{"compound": "a-InGaZnO4 (cooling rate 3 K/ps)", "system": "O atom (bonded to 3 In and 1 Zn at 2.06 to 2.29 Å), defect-free, quenched sample 8", "method": "HSE06 on r²SCAN geometries", "remark": "such values missed their lab check; a learned potential made the glass", "quadrupole coupling C_Q of ¹⁷O [MHz]": 5.11}